According to PBEsol on HSE06 geometries, the model's only Ge atom bonded to two Ge, one H and one O in the Ge in a stack of Ge(001) with an overlayer of SiO2 (remark: atoms' shifts narrowly missed their lab check; one small model of the interface) has an initial-state Ge 2p binding-energy shift (relative to the mean line inside the Ge) of -0.04 eV.